Q: What does optB88-vdW//rev-vdW-DF2 give for MoO(NH)Cl2(ad) → MoONCl2(ad) + H(ad) on β-Mo2N(001) (Mo/N-terminated) (remark: the same calculation in rev-vdW-DF2 missed its lab check)?
A: The forward activation barrier from the adsorbed reactant is 1.22 eV.

Q: What does r2SCAN+rVV10 on rev-vdW-DF2 geometries give for an ordered monolayer of the thiol C11H24OS (R-SH → RS* + ½ H2, R = 11-hydroxyundecyl) on clean TiN(100) (3.74 molecules per nm², 1 per cell) (remark: not checked against measurements)?
A: The energy of reaction per attached molecule starting from the unfunctionalised substrate and the gas (negative if downhill) is -2.31 eV and the bare-substrate work function is 2.80 eV.

Task: estimate the rev-vdW-DF2 result for AlI3 on Al/Ir-terminated IrAl(110).
Answer: minimum bond length from adsorbed-species aluminum to surface iridium 2.40 Å, shortest Al-Al bond length at the adsorbate/surface interface 3.15 Å, minimum bond length from adsorbed-species iodine to surface iridium 2.77 Å, minimum bond length from adsorbed-species iodine to surface aluminum 3.22 Å and r_max(Al–I), adsorbate-internal bonds 2.93 Å

Task: estimate the HSE06 result for B2 ScRh (r2SCAN structure).
Answer: ballistic conductance per unit area across the (001) plane 0.368 ×10¹⁵ S/m², ballistic conductance per unit area across the (110) plane 0.368 ×10¹⁵ S/m² and ballistic conductance per unit area across the (111) plane 0.365 ×10¹⁵ S/m²